* ScAlIn2O6 (R3, #146): MACE-MPA-0+D3(BJ) (machine-learned potential) formation energy per atom -2.61 eV per atom
* ordered Sc0.8Al0.1In0.1N (P4/m, #83): rSCAN (remark: doubtful: it includes the strain energy of another functional's geometry) formation energy per atom -1.86 eV per atom
* Sn2GeSe6 (P-31m): GGA-PBE (remark: doubtful: it includes the strain energy of another functional's geometry) formation energy per atom -0.25 eV per atom
* Sc9AlIn2N12 (C2/m): PET-OMat-S+D3(BJ) (machine-learned potential) formation energy per atom -1.66 eV per atom
* HfMoSi (Pnma, #62): PET-OMat-S (machine-learned potential) formation energy per atom -0.70 eV per atom
* Li3Cl2Br (P3m1, #156): PET-OMat-S (machine-learned potential) formation energy per atom -1.88 eV per atom
* Nb6Si2CN3 (Amm2, #38): optB88-vdW (remark: doubtful: it includes the strain energy of another functional's geometry) formation energy per atom -0.47 eV per atom
* In3Al2N2As3 (Cm, #8): GGA-PBE formation energy per atom -0.22 eV per atom